* SrHgSn (P63/mmc): r2SCAN+rVV10 bulk modulus B_0 42 GPa
* LiZn2AlTe4 (I-42m): r2SCAN meta-GGA heat of formation -0.70 eV atom⁻¹
* Rh2O3 (rhodium(III) oxide) (R-3c): r2SCAN+U heat of formation -0.98 eV atom⁻¹; vs observed: Rh2O3 (phase not stated): formation enthalpy = -91.5 kcal/mol (298 K)
* KAgF2 (I4_1/amd): HSE06 hybrid DFT calculated lowest direct bandgap 3.91 eV, D_calc 4.39 g/cm^3, energy relative to the most stable decomposition products 7 meV per atom